{"formula": "Zn2Sc2O5", "sg": "No. 160", "xc": "DFT-HSE06", "calculated min. direct gap [eV]": 4.26}
{"formula": "YCu3S3", "sg": "No. 148", "experiment": "YCu3S3 (trigonal, P-3): band gap = 1.78 eV (conductivity)", "xc": "DFT-r2SCAN", "calculated min. direct gap [eV]": 1.75}
{"formula": "Ba2PdF6", "sg": "No. 64", "xc": "DFT-HSE06", "calculated min. direct gap [eV]": 4.14, "calculated energy gap including spin-orbit interaction [eV]": 4.09}
{"formula": "Hg2SiSe4", "sg": "No. 88", "xc": "DFT-HSE06", "calculated min. direct gap [eV]": 2.61}